formula & symmetry & case & method & remark & isotropic component of the ¹⁸³W hyperfine interaction [MHz] \\
\hline
ZrHfO$_4$ & No. 7 & Y–W defect pair (YHf–WHf), polar orthorhombic phase, Hf and Zr in alternate (001) planes, charge 0, spin 1/2, about C1 symmetry, nucleus: W with 7 O at 1.89 to 2.25 Å, part of the defect and with the most spin & PBEsol on HSE06 geometries & transition-metal guests' couplings missed their lab check; much of the isotropic part may be the PAW potential's error; the PAW potential made test molecules' isotropic parts too large; the orbital term is left out, and may be large; the isotropic part lacks core polarization & -108 \\
zinc-blende SiC & - & substitutional W impurity at the Si site (WSi), 3C polytype, charge +1, spin 1/2, about D2d symmetry, nucleus: W with 4 C at 1.99 Å, part of the defect and with the most spin & PBEsol on HSE06 geometries & transition-metal guests' couplings missed their lab check; not a gapped ground state in this method; much of the isotropic part may be the PAW potential's error; the PAW potential made test molecules' isotropic parts too large; the orbital term is left out, and may be large; the isotropic part lacks core polarization & -49.5 \\
tetragonal rutile SnO$_2$ & - & substitutional W impurity at the Sn site (WSn), charge +1, spin 1/2, about D2h symmetry, nucleus: W with 6 O at 1.95 to 1.99 Å, part of the defect and with the most spin & DD-PBE0 on HSE06 geometries & transition-metal guests' couplings missed their lab check; sensitive to the k-mesh; much of the isotropic part may be the PAW potential's error; the PAW potential made test molecules' isotropic parts too large; the orbital term is left out, and may be large; the isotropic part lacks core polarization & -126 \\
monoclinic HfO$_2$ & - & vacancy–W defect pair (VO–WHf), charge -2, spin 1, on the O site with 3 Hf at a mean 2.08 Å, about C1 symmetry, nucleus: W with 4 O at 2.06 to 2.18 Å and 2 Hf at 2.75 to 2.77 Å, part of the defect and with the most spin & DFT-HSE06 & transition-metal guests' couplings missed their lab check; the ground state is unsure; much of the isotropic part may be the PAW potential's error; the PAW potential made test molecules' isotropic parts too large; the orbital term is left out, and may be large; the isotropic part lacks core polarization; in a test radical the isotropic part was over 25% off the all-electron value & -78.5 \\
AlN & - & substitutional W impurity at the Al site (WAl), charge -1, spin 2, about Cs symmetry, nucleus: W with 4 N at 2.03 to 2.17 Å, part of the defect and with the most spin & PBEsol on HSE06 geometries & transition-metal guests' couplings missed their lab check; sensitive to the k-mesh; much of the isotropic part may be the PAW potential's error; the PAW potential made test molecules' isotropic parts too large; the orbital term is left out, and may be large; the isotropic part lacks core polarization & 12.4 \\